Calculated properties

Co3NiAl4 (Im-3m); PBE (remark: doubtful: it includes the strain energy of another functional's geometry); ΔH_mix relative to NiAl (Pm-3m) and CoAl (Pm-3m) 15.07 meV/atom